Within DFT-r2SCAN, Zn as a dilute alloying solute in N3Nb2 in Pnma is found to have a heat of solution of Zn of 1.66 eV, a heat of solution of Zn at saturation of 2.04 eV and a change of volume by one atom of Zn of -0.1 Å³. Within DFT-r2SCAN, Zn as a dilute alloying solute in Co4Fe in I4/m is found to have a heat of solution of Zn of -0.01 eV, a heat of solution of Zn at saturation of 0.11 eV and a change of volume by one atom of Zn of 1.1 Å³. Within DFT-r2SCAN, a dilute Zn solute in FeCo3B4 in Pm is found to have a heat of solution of Zn of 0.93 eV, a heat of solution of Zn at saturation of 0.93 eV and a change of volume by one atom of Zn of 2.1 Å³. Zn as a dilute alloying solute in C3Zr4 in C2/m was studied in DFT-r2SCAN, where its heat of solution of Zn equals 0.86 eV, its heat of solution of Zn at saturation equals 1.33 eV and its change of volume by one atom of Zn equals 13.8 Å³. Zn as a dilute alloying solute in cubic Laves phase Cr2Ti was studied in DFT-r2SCAN, where its heat of solution of Zn equals 0.70 eV, its heat of solution of Zn at saturation equals 1.24 eV and its change of volume by one atom of Zn equals 2.5 Å³. Within DFT-r2SCAN, Zn as a dilute alloying solute in CN4Ti8 in P-4m2 is found to have a heat of solution of Zn of 1.66 eV, a heat of solution of Zn at saturation of 2.00 eV and a change of volume by one atom of Zn of -0.1 Å³. Within DFT-r2SCAN, Zn as a dilute alloying solute in Hf3N2Zr in C2/m is found to have a heat of solution of Zn of 1.90 eV, a heat of solution of Zn at saturation of 2.67 eV and a change of volume by one atom of Zn of 12.4 Å³. Zn as a dilute alloying solute in TiW3 in Fm-3m was studied in DFT-r2SCAN, where its heat of solution of Zn equals 0.33 eV, its heat of solution of Zn at saturation equals 0.87 eV and its change of volume by one atom of Zn equals -0.9 Å³. Within DFT-r2SCAN, Zn as a dilute alloying solute in GeNZr2 in P63/mmc is found to have a heat of solution of Zn of 0.16 eV, a heat of solution of Zn at saturation of 0.22 eV and a change of volume by one atom of Zn of -0.3 Å³.